formula, symmetry, system, method, remark, result, experimental value
NiPdGe2, Pmn21, -, SCAN, -, calculated bandgap 0.00 eV, -
zirconium monophosphide (ZrP), "Fm-3m, cubic", -, DFT (r2SCAN), -, a-axis lattice constant 5.290 Å, a = 5.27 Å (NaCl type)
Ga3PAsSb, P3m1, "neutral Sb vacancy, 24-atom cell", DFT (PBEsol), -, D(E) averaged from about 0.4 eV below to about 0.4 eV above EF 0.122 states/eV per atom, -
ordered GaAs0.25Sb0.75, "R3m, rhombohedral", "V_Ga (q = 0) defect (site 3 of 4), supercell size: 32 atoms, reference: pure elements", DFT (PBEsol), -, E_f 1.83 eV, -
ordered Zn0.25Cd0.75P2, "C222, orthorhombic", -, PET-OMAD-S (machine-learned potential), -, mean atomic volume 20.8 Å^3/atom, -
MoAsBr, -, sheet, DFT-LDA, doubtful, electron affinity χ 5.33 eV, -
ZnCdP2O7, "C2, monoclinic", -, DFT (PBE), doubtful: the cell and its end members may not have kept one structure, "energy of mixing ΔE_mix (reference states: Zn2P2O7 and Cd2P2O7, both in space group C2/m) 4.351 meV per atom", -
TaMoSe3Te, "P3m1, trigonal", "Sc_Mo defect, 1 of 4 replaced", PET-OMat-S (machine-learned potential), doubtful: it includes the strain energy of another functional's geometry, substitutional energy -0.74 eV, -
Mg2PdZn, "P4/mmm, tetragonal", "(110) surface plane, t_film = 6.8 Å", DFT (PBEsol), -, surface energy 1.06 J m-2, -
B3 zinc(II) oxide, -, -, PBEsol+D3, -, isotropic shear modulus μ (Hill approximation) 18.11 GPa; polycrystalline Young's modulus (Hill) 51.94 GPa; C11 136.7 GPa; C12 128.8 GPa; C44 43.28 GPa; Poisson's ratio (Hill) 0.434, "ZnO (P63mc): Young's modulus = 125 GPa (polycrystal, 298 K), Poisson's ratio = 0.36 (polycrystal, 298 K); ZnO (wurtzite, P63mc): shear modulus = 46.3 GPa (single crystal, 298 K, Hill average from single-crystal constants, ultrasonic pulse)"
Cd2Sn3O8, "C2/m, monoclinic", "Cd_Sn (q = 0) defect (site 2 of 2), supercell of 26 atoms", DFT (PBE), -, total spin magnetic moment of the cell 2 Bohr magnetons; maximum spin magnetic moment on a single atom 0.267 Bohr magnetons, -
ordered Hf0.5Ti0.5O2, "P-421m, tetragonal", "(100) surface plane, t_film = 9.4 Å", DFT-LDA, -, VBM depth below vacuum 7.89 eV, -
BiSbS3, "R3m, rhombohedral", "two-dimensional crystal, 3-layer-thick film", hybrid DFT (HSE06), -, "calculated direct gap Eg,dir 0.911 eV", -
AlInGa4P4As2, Cm, "(010) surface, 11.9 Å film", HSE06@PBE, -, "calculated direct gap Eg,dir 2.065 eV", -
magnesia (MgO), -, "film with its surfaces parallel to the (001) planes, thickness ≈ 8 Å", LDA+U, -, electron affinity χ 1.88 eV, -
KNa5Au2O2, I4/mmm, -, DFT (PBE), -, bulk modulus B0 34 GPa, -
Sc2Ge2Se5, "P-3m1, trigonal", -, hybrid DFT (HSE06), -, calculated bandgap 1.25 eV, -
Ti3Ta3Al2C4, "P3m1, trigonal", -, MS2, -, D(E) averaged from about 0.4 eV below to about 0.4 eV above EF 0.357 states/eV per atom, -
ordered Sn0.4Si0.6, "Cm, monoclinic", "O_i (q = 0) defect, supercell of 30 atoms", DFT (PBEsol), -, maximum displacement of a host atom from its unrelaxed position 1.803 Å, -
Li2TaNbS6, Pmc21, -, DFT (r2SCAN), -, calculated largest gap near EF 0.810 eV; calculated occupied-unoccupied gap 0.810 eV, -
InGaS2, R3m, "sheet, 1 layer", PBE+D3(BJ), -, "calculated direct gap Eg,dir 2.121 eV", -
delta′-dititanium nitride, -, "(001) surface plane, t_film = 8.8 Å", DFT (PBEsol), -, electronic DOS g(EF) 0.511 states/eV per atom, -
Sn3S5Se, P3m1, "Cl substituting for S (site 5 of 5), 1 in 20", PBE+D3(BJ), -, substitutional energy -0.27 eV, -
K5Cl3Br2, R-3m, "Sr substituting for K (site 3 of 3), 20% Sr", WC, doubtful, total spin magnetic moment of the cell 0.222 Bohr magnetons; maximum spin magnetic moment on a single atom 0.174 Bohr magnetons, -